[ωB97M-V//r2SCAN+rVV10] m-HfO2(-111) surface with mixed hydroxylation, 2.3 bridging and 2.3 terminal OH per nm², reaction O-H* + O-Hf(OtBu)3* → (O)2Hf(OtBu)2* + tBuOH (later ligand exchange; following O-H* + Hf(OtBu)4 → O-Hf(OtBu)3* + tBuOH; the grafted Hf is bonded to two O of the surface), 1.31 nm² slab cell (remark: not checked against measurements; may be largely strain; other bonds change too): net reaction energy to the desorbed, separated products = 2.27 eV, E_des of the gaseous product = 1.02 eV
[optB88-vdW//rev-vdW-DF2] Pt(CH3)2(CO)2(ads) → Pt(CH3)(CO)2(ads) + CH3(ads) on Pt(111) (remark: this method puts whole depositions too far uphill; a ligand is bound by another atom than usual): reaction energy E_rxn, non-interacting separate adsorbates = -0.19 eV
[rev-vdW-DF2] surface reaction CH3OH_ads → CH3O_ads + H_ads on Ru(0001) with 2.9 × 10¹⁴ cm⁻² of preadsorbed CH2CHCH2, simulation cell of 1.02 nm² in the surface plane (remark: not checked against measurements): reaction energy E_rxn, non-interacting separate adsorbates = -0.75 eV
[rev-vdW-DF2] reaction Hf(cyclo[CCHCHCHCH])CpCl* → HfCpCl* + cyclo[CCHCHCHCH]* on Hf/N-terminated HfN(100) (remark: this method puts whole depositions too far uphill): reaction energy E_rxn, non-interacting separate adsorbates = 0.80 eV
[r2SCAN+rVV10//rev-vdW-DF2] reaction HfCpCl3* → HfCl3* + (Cp)* on Si-terminated HfSi(210) (axes b < c < a) (remark: this method puts whole depositions too far uphill): reaction energy E_rxn, non-interacting separate adsorbates = -0.01 eV
[r2SCAN+rVV10//rev-vdW-DF2] reaction Zr(N(CH3)2)3(Cp)* → Zr(cyclo[CCHCHCHCH])(N(CH3)2)3* + H* on Si-terminated ZrSi2(021) (axes c < a < b) (remark: this method puts whole depositions too far uphill): reaction energy E_rxn, non-interacting separate adsorbates = -1.29 eV
[RPBE//rev-vdW-DF2] elementary step cyclo[CCCHCH(O)CHCH]* + O* -> cyclo[CCCHCCH(O)CH]* + OH* on the Ir(100) surface (remark: not checked against measurements): reaction energy E_rxn, non-interacting separate adsorbates = 0.97 eV
[rev-vdW-DF2] elementary reaction cyclo[CCHCHCHCH]_ads → cyclo[CCCHCHCH]_ads + H_ads over Si/Ti-terminated C54-type TiSi2(131) (axis setting a < b < c) (remark: not checked against measurements): reaction energy E_rxn, non-interacting separate adsorbates = 0.05 eV